Computed values

compound	space group	system	functional	interatomic distance d_P–Ga from the defect P, averaged over 4 adjacent Ga atoms [Å]	total spin magnetic moment [Bohr magnetons]
wurtzite GaN	P6₃mc, No. 186	vacancy–P defect pair (V_{N}–P_{N}), charge -1, Cs symmetry	r2SCAN	2.246	0